| Formula | Symmetry | Theory | Formation enthalpy [eV per atom] |
|---|---|---|---|
| TaNb2Ru | P4/mmm, No. 123 | r²SCAN | -0.23 |
| Ba2B10O17 | P-1, No. 2 | r²SCAN | -2.77 |
| Sr3PaTi2O9 | P-3m1, No. 164 | r²SCAN | -3.43 |
| Tl2TmInBr6 | R3, No. 146 | r2SCAN+rVV10 | -1.35 |
| PbPtCrO6 | P-31c, No. 163 | r²SCAN | -1.22 |
| C11H12O3 | C2 | r2SCAN+rVV10 | -0.23 |
| NiTeS2 | R-3m | r²SCAN | -0.20 |
| Y6CoTe2 | Amm2, No. 38 | r2SCAN+rVV10 | -0.73 |
| Ba4Sb3 | I-43d, No. 220 | r2SCAN+rVV10 | -1.28 |
| HgIn2HfBr6 | P1, No. 1 | r2SCAN+rVV10 | -1.07 |
| Cs2MnTe3 | Cmcm, No. 63 | r2SCAN+rVV10 | -0.89 |
| Sr2Se3 | C2/c, No. 15 | r2SCAN+rVV10 | -1.83 |
| AgGaP2O7 | P21/c, No. 14 | r²SCAN | -2.05 |
| YNi2Al5 | I4/mmm, No. 139 | r²SCAN | -0.54 |
| Mg2InWO6 | P1, No. 1 | r2SCAN+U | -2.44 |
| Fr2UF8 | I4/mmm, No. 139 | r2SCAN+U | -3.33 |
| Rb2PuO2F4 | C2/m | r²SCAN | -3.09 |
| Ca2FeIrO6 | C2/m, No. 12 | r2SCAN+U | -2.14 |
| ordered Ba0.5Sr2.5Mg2 | P4/mmm, No. 123 | r²SCAN | -0.03 |
| ordered Cs0.2Na0.8Br | C2/m, No. 12 | r2SCAN+rVV10 | -1.80 |
| NbZnAl | Amm2, No. 38 | r²SCAN | -0.40 |
| Ca2Ag3Ga | Cm, No. 8 | r²SCAN | -0.35 |
| Fr3LaBi2O6 | P-3m1, No. 164 | r2SCAN+rVV10 | -1.96 |
| CaLa2Pd | Pnma, No. 62 | r²SCAN | -0.41 |
| BaZnP14 | Pnma | r²SCAN | -0.30 |
| dipotassium hexaiodoplatinate | P4/mnc, No. 128 | r2SCAN+rVV10 | -0.88 |
| Pd5GeAs | P4/mmm | r²SCAN | -0.38 |
| AsP3O9 | Cc | r²SCAN | -1.99 |
| C2H10ClN2O2P | P21, No. 4 | r2SCAN+rVV10 | -0.67 |
| Cs3Li2SnI9 | P-3m1 | r2SCAN+rVV10 | -1.21 |
| TiFe2Ir | P4/mmm, No. 123 | r²SCAN | -0.37 |
| MgPdAu | P63/mmc, No. 194 | r²SCAN | -0.55 |